Calculated properties

crystal, case, theory, Al Bader charge q (ground state) [e], Bader charge difference Δq of Al (defective minus pristine crystal) [e]
corundum (alumina), "aluminum-site molybdenum, charge +3, atom: Al with 6 O at 1.79 to 2.10 Å, 2.8 Å from the defect", r2SCAN meta-GGA, 2.50, -0.01